First-principles data

Na2ThS3 (space group C2/m) / HSEsol / computed E_gap 3.7 eV
Li2Ba2BeSi5O14 (space group Cc) / HSE06 / computed E_gap 6.8 eV
CuAlO2 (space group P4_2/mmc) / HSE06 / computed E_gap 3.0 eV
Ca2Al2(B2O5)(BO3)2 (space group P-1) / r²SCAN / computed E_gap 5.5 eV
Cs2CdBr2Cl2 (space group P21/m) / HSE06 / computed E_gap 5.0 eV
KSnP (space group P63mc) / HSEsol / computed E_gap 1.4 eV
Zr2Ni21B6 (space group Fm-3m) / r²SCAN / computed E_gap 0.0 eV
AlSi4C4N (space group R3m) / HSEsol / computed E_gap 2.0 eV
BiCuS2 (space group R-3m) / HSE06 / computed E_gap 1.0 eV; vs lab value: BiCuS2 (Pnma): band gap = 1.65 eV
Na2PdH4 (space group I4/mmm) / HSE06 / computed E_gap 3.5 eV
Mn2FeCl6 (space group Pnnm) / HSE06 / computed E_gap 3.9 eV
Na2H(BH4) (space group Pmc2_1) / r²SCAN / computed E_gap 4.7 eV
Ni3IrO6 (space group R3) / r2SCAN+U / computed E_gap 0.3 eV
TlAgS (space group Pnma) / an optimally tuned hybrid with spin-orbit coupling / computed E_gap 1.2 eV
Rb3AuSn4 (space group Pmmn) / HSE06 / computed E_gap 0.9 eV
BaLaMgTaO6 (space group F-43m) / HSE06 / computed E_gap 5.1 eV